Calculated properties

BaPt2As2 (I4/mmm) by DFT (r2SCAN) -> total DOS at the Fermi energy calculated with SOC 0.47 per eV per atom
Ba₂LaTe₃ (P-3m1) by r²SCAN+rVV10 -> total DOS at the Fermi energy calculated with SOC 0.35 per eV per atom
Au₆ZnGa (P-1) by DFT (r2SCAN) -> total DOS at the Fermi energy calculated with SOC 0.27 per eV per atom
La₂Au₂Sn (Immm) by DFT (r2SCAN) -> total DOS at the Fermi energy calculated with SOC 0.77 per eV per atom